## In₄NP₃ [P3m1, no. 156]
PET-OMat-S (machine-learned potential) results
volume: 23.7 Å³/atom

## MgZrPd₂ [P4/mmm, no. 123]
TM results
volume: 16.9 Å³/atom

## Mg5HgS4Se2 [P3m1], -3% biaxial strain in the (11-20) plane
MACE-MPA-0 (machine-learned potential) results
volume: 24.5 Å³/atom

## C₃Si₇ [Cm, no. 8], +2.4% biaxial strain in the (001) plane
GGA-PBEsol results
volume: 13.9 Å³/atom